Computed values

TiHf$_{3}$B$_{4}$ (Cmmm, No. 65), under an applied pressure of 6 GPa / DFT (r2SCAN) / average DOS within approximately ±0.2 eV of the Fermi level: 0.480 states/eV per atom
CoCrAs (P4/nmm, No. 129) / DFT-PBEsol / net magnetic moment μ: 0.67 μB/atom
NbSiC$_{2}$ (P3m1, No. 156) / PW91 / average DOS within approximately ±0.2 eV of the Fermi level: 0.382 states/eV per atom
TaTi3Si4 (Pmmm), +1.6% uniaxial strain along [100], other dimensions held / DFT-PBE / average DOS within approximately ±0.2 eV of the Fermi level: 0.592 states/eV per atom